compound; symmetry; functional; remark; highest phonon wavenumber at q = 0 (without LO–TO splitting) [cm^-1]
lead hexaaluminate; P63/mmc, no. 194; DFT (r2SCAN); "has imaginary modes; without LO-TO splitting"; 882
RbCdZrF7; Cmcm; DFT (r2SCAN); "has imaginary modes; without LO-TO splitting"; 588